Simulation summary

the gas-phase reaction CrO2(NMe2)2 → CrO2H(NMe2) + MeN=CH2 was studied in PBE0-D3(BJ), where its magnitude of the transition state's imaginary frequency equals 266 cm-1, its C-H distance in the transition state (breaking bond) equals 1.727 Å, its Cr-N distance in the transition state (breaking bond) equals 2.239 Å and its Cr-H distance in the transition state (forming bond) equals 1.615 Å.
the gas-phase reaction SiHCl3 → SiCl2 + HCl was studied in PBE0-D3(BJ), where its magnitude of the transition state's imaginary frequency equals 951 cm-1, its Si-H distance in the transition state (breaking bond) equals 1.642 Å, its Si-Cl distance in the transition state (breaking bond) equals 2.518 Å and its Cl-H distance in the transition state (forming bond) equals 1.577 Å.
the gas-phase reaction MoBr5 + SiH4 → MoHBr4 + SiH3Br was studied in PBE0-D3(BJ), where its magnitude of the transition state's imaginary frequency equals 143 cm-1, its Si-H distance in the transition state (breaking bond) equals 1.661 Å, its Mo-Br distance in the transition state (breaking bond) equals 2.660 Å, its Mo-H distance in the transition state (forming bond) equals 1.769 Å and its Br-Si distance in the transition state (forming bond) equals 2.619 Å.
the gas-phase reaction B(NEt2)3 + H2O → B(NEt2)2(OH) + HNEt2 was studied in PBE0-D3(BJ), where its magnitude of the transition state's imaginary frequency equals 1284 cm-1, its O-H distance in the transition state (breaking bond) equals 1.214 Å, its B-N distance in the transition state (breaking bond) equals 1.603 Å, its N-H distance in the transition state (forming bond) equals 1.287 Å and its B-O distance in the transition state (forming bond) equals 1.800 Å.
the gas-phase reaction CH3CH2I → C2H4 + HI was studied in PBE0-D3(BJ), where its magnitude of the transition state's imaginary frequency equals 1372 cm-1, its C-H distance in the transition state (breaking bond) equals 1.254 Å, its C-I distance in the transition state (breaking bond) equals 3.044 Å and its I-H distance in the transition state (forming bond) equals 2.141 Å.
Within PBE0-D3(BJ), the gas-phase reaction P(OiPr)3 + NH3 → P(NH2)(OiPr)2 + iPrOH is found to have a magnitude of the transition state's imaginary frequency of 130 cm-1, a N-H distance in the transition state (breaking bond) of 1.622 Å, a P-O distance in the transition state (breaking bond) of 1.972 Å, a O-H distance in the transition state (forming bond) of 1.012 Å and a P-N distance in the transition state (forming bond) of 1.894 Å.
the gas-phase reaction AlCp3 + H2O → AlCp2(OH) + CpH was studied in PBE0-D3(BJ), where its magnitude of the transition state's imaginary frequency equals 930 cm-1, its O-H distance in the transition state (breaking bond) equals 1.375 Å, its Al-C distance in the transition state (breaking bond) equals 3.277 Å, its C-H distance in the transition state (forming bond) equals 1.311 Å and its Al-O distance in the transition state (forming bond) equals 1.784 Å.
Within PBE0-D3(BJ), the gas-phase reaction Zr(OtBu)4 + NH3 → Zr(NH2)(OtBu)3 + tBuOH is found to have a magnitude of the transition state's imaginary frequency of 714 cm-1, a N-H distance in the transition state (breaking bond) of 1.394 Å, a Zr-O distance in the transition state (breaking bond) of 2.246 Å, a O-H distance in the transition state (forming bond) of 1.120 Å and a Zr-N distance in the transition state (forming bond) of 2.262 Å.